According to GGA-PBEsol, W<sub>3</sub>Ta<sub>2</sub>Ti (P2/m) has a volume of 16.3 Å³ per atom.
At the GGA-PBEsol level, ordered W<sub>0.5</sub>Mo<sub>0.5</sub>Co<sub>3</sub> (P-6m2) shows a volume of 11.2 Å³ per atom.
At the GGA-PBEsol level, Cu<sub>3</sub>AuSb<sub>4</sub> (P2/m) shows a volume of 20.0 Å³ per atom.
At the GGA-PBEsol level, Hf5SiN8 (R-3m) (at 5 GPa) shows a volume of 11.9 Å³ per atom.